PBEsol on HSE06 geometries gives the model's 60 Ga atoms bonded to four N in the GaN in a stack of Al2SiO5/GaN(0001) interface (remark: atoms' shifts narrowly missed their lab check; one small model of the interface) an avg. initial-state Ga 2p CLS vs. mean BE in the GaN interior of 0.01 eV, a minimum initial-state Ga 2p core-level shift relative to the mean line inside the GaN of -0.27 eV and a highest initial-state contribution to the Ga 2p XPS shift from the mean line inside the GaN of 0.39 eV.

PBEsol on HSE06 geometries predicts that the model's 3 Ga atoms bonded to five O in the β-Ga2O3 in a stack of amorphous Al2O3 on β-Ga2O3(-201) (remark: atoms' shifts narrowly missed their lab check; one small model of the interface; the glass has partly ordered) has a mean initial-state Ga 2p binding-energy shift (relative to the mean line inside the β-Ga2O3) of 0.01 eV, a lowest initial-state Ga 2p binding-energy shift (relative to the mean line inside the β-Ga2O3) of -0.10 eV and a highest initial-state Ga 2p binding-energy shift (relative to the mean line inside the β-Ga2O3) of 0.19 eV.

PBEsol on HSE06 geometries gives the model's 3 Ga atoms bonded to six O in the amorphous InGa3Zn2O8 in a stack of amorphous HfO2 on amorphous InGa3Zn2O8 (remark: atoms' shifts narrowly missed their lab check; one small model of the interface) a site-averaged Ga 2p XPS binding energy shift from the mean peak position inside the amorphous InGa3Zn2O8 (initial-state approximation) of -0.51 eV, a min ΔE_B(Ga 2p, initial state) relative to the amorphous InGa3Zn2O8 interior mean of -0.63 eV and a highest Ga 2p core-level BE shift excluding final-state effects, referenced to the mean line inside the amorphous InGa3Zn2O8 of -0.28 eV.

PBEsol on HSE06 geometries predicts that the model's 48 Ga atoms bonded to four As in the GaAs in a stack of Al0.25Ga0.75As grown pseudomorphically on GaAs(001) (remark: atoms' shifts narrowly missed their lab check; one small model of the interface; the alloy is an ordered stand-in) has an avg. initial-state Ga 2p CLS vs. mean BE in the GaAs interior of 0.00 eV, a minimum initial-state Ga 2p core-level shift relative to the mean line inside the GaAs of 0.00 eV and a highest initial-state contribution to the Ga 2p XPS shift from the mean line inside the GaAs of 0.01 eV.